First-principles data

Task: estimate the r2SCAN+U shifted to the HSE06 gap result for Co2FeSnO6 in R3.
Answer: n(E ⊥ c) at 589 nm 2.40 and c-axis refractive index at 589 nm 2.35

Q: What does r2SCAN+rVV10 shifted to the HSE06 gap give for Na3BaCa2BiSb2 in Amm2, orthorhombic?
A: The n (E ∥ a, λ = 589 nm) is 3.89, the index of refraction along b at a wavelength of 589 nm is 4.29 and the c-axis refractive index at 589 nm is 4.10.

Q: What does r2SCAN shifted to the HSE06 gap give for CuCd2InS4 in I-42m, tetragonal?
A: The n(E ⊥ c) at 589 nm is 2.68 and the c-axis refractive index at 589 nm is 2.57.

Q: What does r2SCAN+rVV10 shifted to the HSE06 gap give for MnMo2Se4S2 in Cc, monoclinic?
A: The RI (589 nm, ⊥ bc plane) is 3.28, the c-axis refractive index at 589 nm is 4.70 and the index of refraction along b at a wavelength of 589 nm is 4.85.

Task: estimate the r2SCAN+U shifted to the HSE06 gap result for Ca2Fe2Si5O14(OH) in P-1.
Answer: refractive index at 589 nm in a direction 43° from the a axis 1.74, n (λ = 589 nm, E at 12° to c) 1.76 and refractive index at 589 nm in a direction 47° from the a axis 1.78

Q: What does r2SCAN shifted to the HSE06 gap give for BaAgMgF6 in C2/m, monoclinic?
A: The n (λ = 589 nm, E at 47° to c) is 1.51, the refractive index at 589 nm in a direction 18° from the a axis is 1.66 and the index of refraction along b at a wavelength of 589 nm is 1.70.

Task: estimate the r2SCAN shifted to the HSE06 gap result for BaZnF4 in Pnma.
Answer: n (E ∥ a, λ = 589 nm) 1.53, index of refraction along b at a wavelength of 589 nm 1.54 and c-axis refractive index at 589 nm 1.52
Experiment gives BaZnF4 (Cmc21) a refractive index of 1.524 (at 530 nm, greatest principal value) and a refractive index of 1.517 (at 530 nm, along c).

Q: What does r2SCAN+U shifted to the HSE06 gap give for MnFeTi(PO4)3 in R3c, rhombohedral?
A: The n(E ⊥ c) at 589 nm is 1.85 and the c-axis refractive index at 589 nm is 1.87.

Task: estimate the r2SCAN+rVV10 shifted to the HSE06 gap result for C14H10MnN6Ni in C2/m, monoclinic.
Answer: index of refraction along b at a wavelength of 589 nm 1.70, principal refractive index at 589 nm (axis close to the bc-plane normal) 1.73 and n (λ = 589 nm, E at 8° to c) 1.89

Q: What does r2SCAN+rVV10 shifted to the HSE06 gap give for InRuF6 in C2/m, monoclinic?
A: The index of refraction along b at a wavelength of 589 nm is 1.58, the refractive index at 589 nm in a direction 38° from the a axis is 1.66 and the n (λ = 589 nm, E at 51° to c) is 1.74.

Q: What does r2SCAN shifted to the HSE06 gap give for La2HfO5 in Cmcm, orthorhombic?
A: The n (E ∥ a, λ = 589 nm) is 1.91, the index of refraction along b at a wavelength of 589 nm is 1.95 and the c-axis refractive index at 589 nm is 1.93.

Q: What does r2SCAN shifted to the HSE06 gap give for LiLa3SnS7 in P63?
A: The n(E ⊥ c) at 589 nm is 2.63 and the c-axis refractive index at 589 nm is 2.64.

Task: estimate the r2SCAN+U shifted to the HSE06 gap result for Fe5P6TeO24 in P1, triclinic.
Answer: n (λ = 589 nm, E at 32° to c) 2.03, refractive index at 589 nm in a direction 48° from the a axis 2.19 and index of refraction at 589 nm along a principal axis tilted 59° from b 2.23

Task: estimate the r2SCAN shifted to the HSE06 gap with spin–orbit coupling result for SrPb(CN2)Cl2 in Cm, monoclinic.
Answer: n (λ = 589 nm, E at 20° to c) 1.94, index of refraction along b at a wavelength of 589 nm 1.97 and refractive index at 589 nm in a direction 12° from the a axis 2.33

Task: estimate the r2SCAN+rVV10 shifted to the HSE06 gap result for BaZnOTe in P63mc.
Answer: n(E ⊥ c) at 589 nm 2.68 and c-axis refractive index at 589 nm 2.27

Q: What does r2SCAN shifted to the HSE06 gap give for Y3MnGaS7 in P63, hexagonal?
A: The n(E ⊥ c) at 589 nm is 2.61 and the c-axis refractive index at 589 nm is 2.69.

Q: What does r2SCAN+rVV10 shifted to the HSE06 gap give for C5H5Cl2Ru in C2/c, monoclinic?
A: The refractive index at 589 nm in a direction 35° from the a axis is 1.91, the index of refraction along b at a wavelength of 589 nm is 2.15 and the n (λ = 589 nm, E at 44° to c) is 2.46.

Task: estimate the r2SCAN shifted to the HSE06 gap with spin–orbit coupling result for C10H10Br2Cl4N2O2U in C2/m.
Answer: refractive index at 589 nm in a direction 41° from the a axis 1.60, index of refraction along b at a wavelength of 589 nm 1.78 and n (λ = 589 nm, E at 29° to c) 1.92

Task: estimate the r2SCAN shifted to the HSE06 gap with spin–orbit coupling result for K3Bi2ScSe6 in C2/m, monoclinic.
Answer: n(589 nm, E ⊥ ab) 3.23, n (E ∥ a, λ = 589 nm) 4.86 and index of refraction along b at a wavelength of 589 nm 4.90

Task: estimate the r2SCAN shifted to the HSE06 gap result for Sm2(SeO3)3 in P-1, triclinic.
Answer: index of refraction at 589 nm along a principal axis tilted 43° from b 1.85, refractive index at 589 nm in a direction 4° from the a axis 1.90 and n (λ = 589 nm, E at 50° to c) 1.99

Task: estimate the r2SCAN shifted to the HSE06 gap result for RbLi3(NO3)4 in R32, rhombohedral.
Answer: n(E ⊥ c) at 589 nm 1.74 and c-axis refractive index at 589 nm 1.44

Q: What does r2SCAN+rVV10 shifted to the HSE06 gap give for Hg2Sb3Br in C2/c, monoclinic?
A: The n (λ = 589 nm, E at 10° to c) is 4.45, the principal refractive index at 589 nm (axis close to the bc-plane normal) is 4.80 and the index of refraction along b at a wavelength of 589 nm is 5.03.

Task: estimate the r2SCAN+U shifted to the HSE06 gap result for Sr2FeNpO6 in P21/c, monoclinic.
Answer: RI at 589 nm (close to the ab-plane normal) 2.29, refractive index at 589 nm in a direction 4° from the a axis 2.46 and index of refraction along b at a wavelength of 589 nm 2.47

Q: What does r2SCAN+rVV10 shifted to the HSE06 gap give for Sr3PtP2 in Pnma, orthorhombic?
A: The n (E ∥ a, λ = 589 nm) is 3.96, the index of refraction along b at a wavelength of 589 nm is 3.35 and the c-axis refractive index at 589 nm is 3.62.